Computed values

reaction Ru(CH3C(CH2)CC(CH2)CH3)(EtCp)* → Ru(EtCp)* + CH3C(CH2)CC(CH2)CH3* on Ru(10-11) by r²SCAN+rVV10//rev-vdW-DF2 (remark: this method puts whole depositions too far uphill) => reaction energy relative to isolated adsorbed species, without coadsorbate interactions -0.77 eV
dissociation of adsorbed (CH₃)₃CN into adsorbed CH₃C(CH₂)(CH₃)N and H on Mo(111) by r²SCAN+rVV10//rev-vdW-DF2 (remark: not checked against measurements) => reaction energy relative to isolated adsorbed species, without coadsorbate interactions -0.28 eV
clean W(110), reaction MoF6 → MoF4* + F* + F* (in which further bonds part too), 1.13 nm² supercell by RPBE//r²SCAN+rVV10 (remark: not checked against measurements; other bonds change too) => E(adsorbed products) − E(separated reactants), with the surface annealed -3.34 eV
amorphous Si₃N₄ with 4.3 NH₂ and 4.3 NH per 100 Å² of surface, reaction [C5H7O2]* + Hf(NO3)4 → NO3* + [C5H7O2]Hf(NO3)3 at a full inhibitor layer of acetylacetone (enol) (bound by Hacac + NH2* → C5H7O2* + NH3; 3.4 per nm²), less one molecule per cell,, 1.16 nm² supercell by ωB97M-V//r²SCAN+rVV10 (remark: not checked against measurements; its edge-sharing tetrahedra may be unusually reactive; one patch of a glass that a learned potential made; the slab has a lower form) => adsorbed-product state energy with respect to the isolated reactants -1.50 eV
SiOCH, modeled as methylated amorphous SiO₂ with 2.8 Si-CH₃ and 1.4 OH per nm², reaction RuCpEt(CO)2 → Ru(C5H5)Et(CO)* + CO (RuCpEt(CO)2 = dicarbonyl(cyclopentadienyl)(ethyl)ruthenium) at a full inhibitor layer of (dimethylamino)trimethylsilane (bound by SiMe3(NMe2) + H* → SiC3H9* + C2H7N; 0.7 per nm²), 1.45 nm² supercell by ωB97M-V//r²SCAN+rVV10 (remark: not checked against measurements; one patch of a glass that a learned potential made; the slab may have a lower form) => adsorbed-product state energy with respect to the isolated reactants 0.94 eV
the reaction Rh(EtCp)(chd)* → Rh(EtCp)* + chd* on Rh(111), chd: 1,3-cyclohexadiene by rev-vdW-DF2 (remark: this method puts whole depositions too far uphill) => reaction energy relative to isolated adsorbed species, without coadsorbate interactions -2.10 eV